{"formula": "CaHfNi2", "sg": "P4/mmm, No. 123", "xc": "PET-OMat-S (machine-learned potential)", "isotropic shear modulus μ (Hill approximation) [GPa]": 35.28, "modulus of elasticity (Hill average) [GPa]": 91.03, "C11 [GPa]": 125.7, "C12 [GPa]": 64.45, "C13 [GPa]": 37.22, "C33 [GPa]": 124.7}
{"formula": "fluorite-type cobalt disilicide", "case": "biaxially strained by +2% in the (111) plane", "xc": "PBEsol", "density of states within about 0.2 eV of the Fermi energy [states/eV per atom]": 0.357, "⟨v_F⟩ [10⁵ m/s]": 7.179, "free-carrier plasma energy averaged over all directions [eV]": 6.318, "ħω_p,ab [eV]": 6.266, "ω_p ∥ c [eV]": 6.420, "direction-averaged resistivity scaling figure of merit (ρ_0λ) [10⁻¹⁶ Ω m²]": 9.423, "expt.": "unstrained CoSi2 (Fm-3m): plasma energy = 5.8 eV (optical)"}